Calculated properties

bare TiN(100), reaction [C4H9O3P]H* + MoCl5 → [C4H9O3P]MoCl4* + HCl at a full inhibitor layer of butylphosphonic acid (bound by BuPO3H2 → PC4H10O3* + ½ H2; 5.6 per nm²), 1.78 nm² cell, gas at 10 Pa
functional: transition-state theory on optB88-vdW//r2SCAN+rVV10
remark: not checked against measurements; from a constrained structure, not a true saddle; the adsorbed precursor is ionized, so this holds only at about one per cell; the final products' energy is unknown; with estimated vibrations
log10 of the net rate per site in s⁻¹, ignoring competing reactions (250 °C): -52.7
log10 of the net rate per site in s⁻¹, ignoring competing reactions (400 °C): -41.5
log10 of the net rate per site in s⁻¹, ignoring competing reactions (550 °C): -34.3

a-Al2O3 with a surface OH coverage of 7.2 per nm², reaction O-H* + GaMe3 → O-GaMe2* + CH4 (GaMe3 = trimethylgallium) at a full inhibitor layer of aniline (bound by aniline + OH* → C6H6N* + H2O; 4.5 per nm²), 1.11 nm² slab cell, gas phase at 10 Pa
functional: transition-state theory on r2SCAN+rVV10
remark: not checked against measurements; one patch of a glass that a learned potential made; the slab has a lower form; with estimated vibrations
Arrhenius activation energy of the reaction from the adsorbed state (250 °C): 1.31 eV
log10 of the prefactor of the reaction from the adsorbed state in s⁻¹ (250 °C): 8.5
log10 of the rate constant of the reaction from the adsorbed state in s⁻¹ (250 °C): -4.1
log10 of the reverse rate constant in s⁻¹ (250 °C): 2.2
log10 of the reaction probability per collision (250 °C): -17.2